hydroxylated (101) surface of α-cristobalite SiO2 with 4.9 single silanol groups nm⁻², etch step (*O)3SiF + HF(g) → (*O)2SiF2 + *OH (HF breaking the Si-O back bond), A = 1.63 nm² per surface cell / r²SCAN+rVV10 / Bader atomic charge of the reacting silicon atom in the transition-state structure 3.37 e / Bader atomic charge of the reacting oxygen atom in the transition-state structure -1.59 e / Bader atomic charge of the reacting fluorine atom in the transition-state structure -0.80 e / Bader atomic charge of the reacting hydrogen atom in the transition-state structure 0.68 e
*C2H5 + *O → *C2H4 + *OH on Ru(0001) / optB88-vdW//rev-vdW-DF2 (remark: the same calculation in rev-vdW-DF2 missed its lab check) / energy barrier measured from the isolated adsorbed reactants 1.27 eV
gas-phase electron-impact dissociative ionization TaClBr2 + e⁻ → Br⁺ + TaClBr + 2e⁻ / PBE0-D3(BJ)//ωB97X-D3(BJ) (remark: not checked against measurements; a ground state's spin is unsure) / 0 K thermochemical threshold energy 15.82 eV
H2(a) → 2 H(a), RhAl(110), Al/Rh termination / harmonic transition-state theory on rev-vdW-DF2 (remark: this method missed its lab check on barriers; it probably has a faster way to split) / base-10 logarithm of the per-site reverse rate constant in s⁻¹ at 300 °C and unit coverages 8.9 / log10 γ at 300 °C, γ = reaction probability per gas-surface collision 0.0
N_O defect in a-In-Zn-O (In/Zn = 1/1), on the site of a host O formerly bound to In (2.08 Å), In (2.09 Å), In (2.26 Å) and In (2.33 Å) / DFT (r2SCAN) (remark: a learned potential made the glass; not checked against measurements, and a related check on crystals missed; a single hole may be bound too weakly; one site in one model; includes a lasting rearrangement of the glass) / trap depth E_c − E_t (0/−) 0.43 eV / trap level E_t − E_v (0/−) 0.48 eV
cubic In2O3, indium site of C2 point symmetry / hybrid DFT (HSE06) / on-site IFC of In (softest axis) 12.9 eV/Å² / In self-force constant in the principal direction of intermediate stiffness 16.7 eV/Å² / maximum principal value of the onsite force-constant tensor Φ_ii of the indium atom 19.6 eV/Å²
monoclinic ZrO2, N_O–H_i complex, charge +1, spin 1/2, on the O site with 3 Zr at a mean 2.09 Å, about C1 symmetry, nucleus: O with 3 Zr at 2.06 to 2.16 Å, 2.64 Å from the atom with the most spin / r²SCAN on HSE06 geometries (remark: this charge is never the stable one; in a test radical the isotropic part was over 25% off the all-electron value) / a_iso(¹⁷O) -25.4 MHz / anisotropic ¹⁷O hyperfine coupling constant b (A∥ = a + 2b) -15.1 MHz
amorphous In-Ga-Zn oxide (In:Ga:Zn = 1:1:4), Zn atom (with a share of the trapped electrons; neighbours O at 1.92, 1.96 and 1.98 Å; nearest metal Ga at 2.41 Å; 2.19 Å from the defect) at interstitial H (charge -1; as a hydroxyl; nearest metals Zn at 2.2 Å, Zn at 2.4 Å, Zn at 2.4 Å, Ga at 2.6 Å and In at 2.9 Å) / DFT (r2SCAN) (remark: not checked against measurements; a learned potential made the glass; it may ionize in a larger cell; metals trap two of the electrons, and in HSE06 such forms are almost never as stable as charge +1; without the cell's charged background, about 0.2 eV higher per unit of positive charge; with the core hole its sign may differ) / Zn 1s BE shift (initial state only) vs. mean Zn BE of the defect-free film 0.12 eV / ΔE_B(Zn 1s, initial state) with respect to the same site in the defect-free cell 0.15 eV
gaseous Al(iPr), name: isopropylaluminium / CCSD(T)//ωB97X-D3(BJ) / vertical IE 7.49 eV / first adiabatic ionization energy 7.32 eV
Σ65 (970)[001] symmetric tilt grain boundary in bcc W / DFT (r2SCAN) (remark: not checked against measurements) / separation energy per unit area with respect to the crystal's relaxed free surfaces 5.50 J m-2 / work of separation of the perfect crystal along the grain boundary planes 7.54 J m-2
polar orthorhombic (Pca2_1) HfO2, Al on 3.12% of cation sites, Gd on 3.12% of cation sites, compensating O vacancies on 1.56% of O sites, fully relaxed, one Hf30AlGdO63 special quasirandom structure (SQS), single-domain, x_1 along the long axis and x_3 along P, with P referenced to fluorite / hybrid DFT (HSE06) (remark: not checked against measurements) / stiffness matrix element C11 322 GPa / stiffness matrix element C22 401 GPa / stiffness matrix element C33 398 GPa / stiffness matrix element C23 129 GPa / stiffness matrix element C13 90 GPa / stiffness matrix element C12 127 GPa
bare molybdenum(110), bis(ethylcyclopentadienyl)ruthenium adsorbed on a full inhibitor layer of (dimethylamino)trimethylsilane (bound by SiMe3(NMe2) → SiC5H14N* + ½ H2; 2.0 per nm²), less one molecule per cell,, slab cell with a surface area of 1.54 nm² / transition-state theory on rev-vdW-DF2//r²SCAN+rVV10 (remark: not checked against measurements; with estimated vibrations) / Arrhenius activation energy of molecular desorption at 250 °C 2.70 eV / lg(k_des/s⁻¹), molecular desorption, T = 150 °C -13.8 / lg(k_des/s⁻¹), molecular desorption, T = 250 °C -7.6 / lg(k_des/s⁻¹), molecular desorption, T = 350 °C -3.5